First-principles data

Formula & Symmetry & System & Theory & Mean outward NN displacement Δr around the defect [angstrom] & Maximum change in position of a host atom [angstrom] \\
\hline
Bi2O2Se & No. 139 & neutral antisite Bi on the Se sublattice, periodic cell with 25 atoms & PBE & 0.009 & 0.031 \\
AlGaIn2N4 & No. 156 & neutral antisite Al on the Ga sublattice, periodic cell with 32 atoms & PBE & -0.054 & 0.058 \\
In6PAs5 & No. 156 & neutral In vacancy defect (site 1 of 6), periodic cell with 36 atoms & PBE & -0.336 & 0.403 \\
Mo4Se7Te & P3m1 & neutral Mo vacancy (site 1 of 4), 48-atom cell & PBE+D3(BJ) & -0.080 & 0.113 \\
Sn3Ge3N8 & R-3m & neutral Ge vacancy (6-fold site), 28-atom cell & PBEsol & 0.117 & 0.119 \\
LaCoO3 & R-3c & neutral Co vacancy, 40-atom cell & PBE & 0.094 & 0.214 \\
laitakarite (Bi4Se3) & - & neutral Se vacancy defect (3-fold site), periodic cell with 28 atoms & PBE+D3(BJ) & -0.179 & 0.183 \\
GaInS2 & No. 187 & neutral S vacancy defect (next to 3 In), periodic cell with 32 atoms & PBE+D3(BJ) & -0.230 & 0.233 \\